Computed values

r²SCAN predicts that rubidium chromium selenide (Rb3CrSe4) (Fmm2, No. 42) has a net magnetic moment μ of 0.12 μB/atom. PBE gives Sr2CoAl6 intermetallic (Fm-3m, No. 225) a net magnetic moment μ of 0.00 μB/atom. PBE gives LaPtAg2 intermetallic (Cmcm, No. 63) a net magnetic moment μ of 0.00 μB/atom. r²SCAN gives BaCaHg4P4 (I-4m2) a net magnetic moment μ of 0.00 μB/atom. r²SCAN+U predicts that calcium tungsten oxide (CaWO4) (P2/c, No. 13) has a net magnetic moment μ of 0.00 μB/atom. r²SCAN gives sodium strontium vanadium oxide (NaSrVO4) (P21/c, No. 14) a net magnetic moment μ of 0.00 μB/atom. r²SCAN+rVV10 predicts that BiSeBr (P3m1, No. 156) has a net magnetic moment μ of 0.00 μB/atom. r²SCAN+U+rVV10 gives FePdOCl3 (Pmn21, No. 31) a net magnetic moment μ of 0.00 μB/atom. r²SCAN+D4 predicts that yttrium copper sulfide (YCu3S3) (R-3, No. 148) has a net magnetic moment μ of 0.00 μB/atom. PBE predicts that KMg4Sb3 (R-3m) has a net magnetic moment μ of 0.00 μB/atom. PBE gives PO2 (R3m) a net magnetic moment μ of 0.00 μB/atom. r²SCAN predicts that niobium copper aluminum hydride (NbCuAlH) (P4/nmm, No. 129) has a net magnetic moment μ of 0.00 μB/atom. r²SCAN gives sodium strontium zinc nitride (NaSr2Zn2N3) (I4/mmm, No. 139) a net magnetic moment μ of 0.01 μB/atom. HSEsol gives rubidium beryllium gold sulfide (RbBeAuS2) (Fmmm, No. 69) a net magnetic moment μ of 0.00 μB/atom. r²SCAN+rVV10 gives CaGaSn intermetallic (P63/mmc, No. 194) a net magnetic moment μ of 0.00 μB/atom. r²SCAN+rVV10 gives PdBrCl (I-4, No. 82) a net magnetic moment μ of 0.00 μB/atom. r²SCAN predicts that lithium nickel germanide (Li2Ni3Ge) (R-3m, No. 166) has a net magnetic moment μ of 0.00 μB/atom. r²SCAN predicts that KPt4Ge (Cmcm) has a net magnetic moment μ of 0.00 μB/atom. PBE gives lithium titanium osmium silicide (LiTiOsSi) (F-43m, No. 216) a net magnetic moment μ of 0.00 μB/atom. HSE06 gives Ba2TcO4 (C2/m) a net magnetic moment μ of 0.00 μB/atom. PBE gives lutetium tantalum boride (LuTa3B5) (Cmcm, No. 63) a net magnetic moment μ of 0.00 μB/atom. r²SCAN gives sodium aluminum sulfide (NaAlS2) (P-3m1, No. 164) a net magnetic moment μ of 0.00 μB/atom. r²SCAN predicts that SrTiSi2O7 (Cmcm, No. 63) has a net magnetic moment μ of 0.00 μB/atom. r²SCAN predicts that cesium chromium oxide (Cs2CrO4) (Cmcm, No. 63) has a net magnetic moment μ of 0.00 μB/atom.